crystal  case  theory  remark  result
BAs (F-43m) with Si on 6.25% of the As sites (2.3×10²¹ cm⁻³)  periodic array of neutral dopants, at the undoped r2SCAN lattice, no spin-orbit coupling  r²SCAN  not checked against measurements; the Fermi level is uncertain  E$_V$ − E$_F$ 0.556 eV; E$_C$ − E$_F$ 1.848 eV
Cd-substituted AlP (F-43m, Al-site dopant fraction 6.25%, dopant concentration 1.5×10²¹ cm⁻³)  periodic array of neutral dopants, at the undoped r2SCAN lattice, no spin-orbit coupling  TASK on r²SCAN geometries  not checked against measurements  E$_{VBM}$ − E$_F$ of the pure host at equal hole concentration with a homogeneous compensating background charge 0.211 eV
2H-MoSe2 (P63/mmc) with V on 4.17% of the Mo sites (6.7×10²⁰ cm⁻³)  bulk layered crystal, periodic array of neutral dopants, at the undoped r2SCAN+rVV10 lattice, no spin-orbit coupling  r²SCAN on r²SCAN+rVV10 geometries  not checked against measurements; the sampled k-points may miss some valleys  E$_{VBM}$ − E$_F$ of the pure host at equal hole concentration with a homogeneous compensating background charge 0.285 eV
Si (Fd-3m) with In on 0.781% of the Si sites (3.9×10²⁰ cm⁻³)  periodic array of neutral dopants, at the undoped r2SCAN lattice, no spin-orbit coupling  LAK on r²SCAN geometries  not checked against measurements  Fermi level position below the VBM in a rigid-band model of the undoped host with the same number of holes 0.163 eV; density of states at E$_F$ with the host bands unperturbed and E$_F$ shifted to give the same hole concentration 3.7e+21 per eV per cm³
InAs (F-43m) with Hg replacing 1.56% of the In atoms (2.8×10²⁰ cm⁻³)  periodic array of neutral dopants, at the undoped r2SCAN+rVV10 lattice, no spin-orbit coupling  LAK on r²SCAN geometries  not checked against measurements  E$_V$ − E$_F$ 0.106 eV; E$_C$ − E$_F$ 0.632 eV
AlAs (F-43m) with Cd replacing 3.12% of the Al atoms (6.8×10²⁰ cm⁻³)  periodic array of neutral dopants, at the undoped r2SCAN lattice, no spin-orbit coupling  TASK on r²SCAN geometries  not checked against measurements  Fermi level position below the VBM in a rigid-band model of the undoped host with the same number of holes 0.145 eV; density of states at E$_F$ with the host bands unperturbed and E$_F$ shifted to give the same hole concentration 6.9e+21 per eV per cm³
GaP (F-43m) with C on 3.12% of the P sites (7.7×10²⁰ cm⁻³)  periodic array of neutral dopants, at the undoped r2SCAN lattice, no spin-orbit coupling  LAK on r²SCAN geometries  not checked against measurements  E$_V$ − E$_F$ 0.200 eV; E$_C$ − E$_F$ 2.446 eV
Ca-substituted InP (F-43m, In-site dopant fraction 6.25%, dopant concentration 1.2×10²¹ cm⁻³)  periodic array of neutral dopants, at the undoped r2SCAN+rVV10 lattice, no spin-orbit coupling  TASK on r²SCAN geometries  not checked against measurements  Fermi level position below the VBM in a rigid-band model of the undoped host with the same number of holes 0.286 eV; density of states at E$_F$ with the host bands unperturbed and E$_F$ shifted to give the same hole concentration 6.8e+21 per eV per cm³